DFT results

| Crystal | Case | Theory | Remark | Transition level ε(+1/-1) measured down from the CBM [eV] |
|---|---|---|---|---|
| F_O in low-density a-InGaZnO$_4$ (4.75 g/cm³) | on the oxygen site formerly bound to gallium at 1.88 Å, indium at 2.10 and 2.22 Å and zinc at 2.47 Å | DD-PBE0 | a learned potential made the glass; not checked against measurements; one site in one model; may include the glass's own relaxation | 0.22 |